According to DD-RSH-CAM, AlGa$_2$Sb$_3$ (space group C222$_1$) has a calculated electronic band gap of 1.09 eV.
At the optB88-vdW level, GaCuAg$_4$As (space group P4/mmm) shows a calculated electronic band gap of 0.00 eV.
According to WC, CuPt-ordered GaAlAs2 (space group R3m) has a calculated electronic band gap of 0.88 eV.
According to HISS, AgTi$_3$ (space group Pm$\bar{3}$n) has a calculated electronic band gap of 0.00 eV.
According to r2SCAN+D3(BJ), ScLuLa$_6$O$_2$ (space group Fm$\bar{3}$m) ((001) in-plane biaxial strain of +1%) has a calculated electronic band gap of 0.00 eV.
At the HSE06 hybrid DFT level, Al2SiO (space group I-42d) shows a calculated electronic band gap of 0.00 eV.
At the r2SCAN meta-GGA level, GaZrSc (space group I4mm) shows a calculated electronic band gap of 0.00 eV.
At the r2SCAN meta-GGA level, 4H-SiC (+3% (10$\bar{1}$0) biaxial strain, out-of-plane dimension fixed) shows a calculated electronic band gap of 2.27 eV. Experimentally, unstrained SiC (4H, P63mc) has a band gap of 3.26 eV (300 K).
At the HSE06 hybrid DFT level, CoZn (space group Pm-3m) shows a calculated electronic band gap of 0.00 eV.
At the HSE06 hybrid DFT level, Ir$_2$Ta (space group Cmcm) shows a calculated electronic band gap of 0.00 eV.
According to HSE06 hybrid DFT, Cd$_6$S$_3$Se$_2$Te (space group P31m) has a calculated electronic band gap of 1.51 eV.
According to LDA (VWN), Al$_2$W$_2$NbTi$_3$ (space group I4mm) has a calculated electronic band gap of 0.00 eV.
At the HSE03 level, InScS$_2$ (space group R$\bar{3}$m) shows a calculated electronic band gap of 0.68 eV.
According to DD-RSH-CAM, ordered Cs$_{1.25}$K$_{0.75}$S$_{0.5}$Se$_{0.5}$ (space group Cm) (+1.2% axial strain in the [100] direction) has a calculated electronic band gap of 3.99 eV.
At the GGA-PBEsol level, GaNaFr$_2$F$_6$ (space group Fm$\bar{3}$m) (fixed Fr$_2$NaInF$_6$ cell) shows a calculated electronic band gap of 5.35 eV.
At the GGA-PBEsol level, MgAgCl3 (space group P-31m) shows a calculated electronic band gap of 3.12 eV.
According to r2SCAN meta-GGA, Cd$_3$Zn$_3$SeTe$_5$ (space group P3m1) has a calculated electronic band gap of 0.74 eV.
At the rev-vdW-DF2 level, ReMo$_2$S$_5$Te (space group Cm) shows a calculated electronic band gap of 0.00 eV.
At the HSE06 hybrid DFT level, D022 Ni$_3$Ta ((100) in-plane biaxial strain of -2.4%) shows a calculated electronic band gap of 0.00 eV.
According to mBJ, Lu$_2$Ba$_2$O$_5$ (space group P4/mmm) has a calculated electronic band gap of 3.89 eV.
At the HSE06 hybrid DFT level, CsRbTeF6 (space group P3) shows a calculated electronic band gap of 6.22 eV.
According to HISS, Pd2AuCu3 (space group P4/mmm) has a calculated electronic band gap of 0.00 eV.
At the HSE06 hybrid DFT level, MoW$_2$GeC$_4$ (space group P3m1) shows a calculated electronic band gap of 0.00 eV.
At the sX-LDA level, ordered In$_{0.75}$Al$_{0.25}$As$_{0.75}$Sb$_{0.25}$ (space group Pmm2) (remark: doubtful: the gap is so narrow that the bands may be crossed or inverted) shows a calculated electronic band gap of 0.12 eV.